Computed values

compound & space group & method & energy of mixing from LiTiIrSn and NaTiIrSn in the F-43m structure [meV/atom] \\
\hline
NaLiTi2Ir2Sn2 & P-4m2 & MACE-MPA-0 (machine-learned potential) & 8.601 \\